Formula & Symmetry & Case & Functional & Remark & Result \\
\hline
CoPt$_2$Ni$_8$ & No. 12 & +1% biaxial strain parallel to (010), zero out-of-plane strain & hybrid DFT (HSE06) & - & calculated band gap 0.00 eV \\
Pd$_4$Ag$_5$ & No. 12 & -1.5% equibiaxial strain in (001) & PET-MAD-S 1.6 (machine-learned potential) & - & E$_{strained}$ − E$_{unstrained}$ 3.932 meV atom⁻¹; mean in-plane stress (negative in compression) -2.599 GPa \\
Rh$_2$Cu$_3$Pt$_3$ & No. 21 & - & DFT (PBEsol) & - & lowest zone-center optical phonon frequency (negative if imaginary) 86.11 cm⁻¹ \\
SiSTe & No. 10 & - & hybrid DFT (HSE06) & - & near-Fermi-level density of states (DOS, window half-width ≈ 0.2 eV) 0.120 states/eV per atom \\
La$_2$Au$_4$Zn$_2$AlGa & No. 21 & shear strain of +5.4% between the [100] and [010] directions & HSEsol & - & calculated band gap 0.00 eV \\
CuSnSb$_2$ & No. 122 & P = 4.5 GPa & LAK & - & near-Fermi-level density of states (DOS, window half-width ≈ 0.2 eV) 0.471 states/eV per atom \\
Cs$_2$NiBrCl$_5$ & No. 107 & -1.2% equibiaxial strain in (001) & sX-LDA & - & calculated band gap 1.38 eV \\
CH6F6N3Sb & R-3m & - & rVV10 & doubtful & reciprocal of the direction-averaged inverse hole effective mass 5.700 m0 \\
Pb$_3$SnMgTe$_5$ & No. 160 & under uniaxial strain of -3% in the [11$\bar{2}$0] direction & N12-SX & - & calculated band gap 0.79 eV \\
Fe$_5$Ga$_2$Al & No. 139 & ferromagnetically ordered & DFT (r2SCAN) & doubtful: it relaxed to a cell whose proportions differ from the given one's by over 8% & magnetic moment per atom 1.54 Bohr magnetons per atom \\
TaNbNi$_4$ & No. 164 & - & r2SCAN+rVV10 & - & near-Fermi-level density of states (DOS, window half-width ≈ 0.4 eV) 1.237 states/eV per atom \\
CdB$_2$O$_4$ & No. 66 & - & DFT (r2SCAN) & - & threshold energy for strong absorption (10 per micrometer) 5.645 eV; optical reflectance for 589 nm light 7.985 %; real part of the complex refractive index at 589 nm 1.788; optical extinction coefficient at a wavelength of 589 nm 0.000; real part of the complex refractive index at 193 nm 2.044; optical extinction coefficient at a wavelength of 193 nm 0.274 \\